DFT results

Q: What does HSE06 give for monoclinic Zr3S4Se2 (Cm, No. 8)?
A: The calculated VBM–CBM gap is 1.43 eV.

Q: What does r2SCAN give for tetragonal Co2GeS4 (I-42m, No. 121)?
A: The Voigt–Reuss–Hill shear modulus is 28.44 GPa, the Hill Young's modulus E_H is 70.78 GPa, the largest atomic spin magnetic moment is 2.242 Bohr magnetons, the Poisson's ratio (Voigt–Reuss–Hill average) is 0.244 and the polycrystalline longitudinal sound velocity is 4.734 km s⁻¹.